[DFT (r2SCAN)] SiGe (R-3m), Mg substituting for Ge, 1 in 14: substitution energy E_sub = 1.87 eV
[MACE-MPA-0 (machine-learned potential)] ordered SnS1.5Te0.5 (R-3m), S-site P (P_S), 1 in 12: substitution energy E_sub = 1.46 eV
[DFT-PBE] Al1 In5 P6 (Pm), In-site Hg (Hg_In) (site 2 of 5), 1 in 10: substitution energy E_sub = 1.46 eV
[DFT (LDA)] Ga3AlAs3Sb (Amm2), Cd substituting for Al, 1 in 4 (remark: doubtful: it includes the strain energy of another functional's geometry): substitution energy E_sub = 1.01 eV
[MACE-MPA-0 (machine-learned potential)] Ni3 Pt2 (C2/m), Ni-site Mn (Mn_Ni) (site 1 of 2), 1 in 18: substitution energy E_sub = -0.77 eV
[DFT (r2SCAN)] Co1 Te2 (Pnnm), Co-site Ni (Ni_Co), 1 in 8: substitution energy E_sub = -0.16 eV
[DFT-PBEsol] willemite-II Si3N4, Si-site Al (Al_Si), 1 in 24: substitution energy E_sub = 1.25 eV
[DFT (r2SCAN)] rock-salt LiCl (Fm-3m), Mg substituting for Li, 1 in 27: substitution energy E_sub = 3.47 eV
[DFT (LDA)] Zr2NbMoN4 (Pmm2), Pb substituting for Nb, 1 in 4: substitution energy E_sub = 4.41 eV
[SevenNet-l3i5 (machine-learned potential)] Al1 In5 N6 (P3m1), N-site As (As_N) (site 1 of 6), 1 in 18: substitution energy E_sub = 1.42 eV
[PET-OMat-S (machine-learned potential)] TiNbH4 (R-3m), Zr substituting for Ti, 1 in 4: substitution energy E_sub = -0.13 eV
[PET-OMAD-S (machine-learned potential)] C1 N1 Nb1 Ta1 (P3m1), Ta-site Pb (Pb_Ta), 1 in 9: substitution energy E_sub = 7.18 eV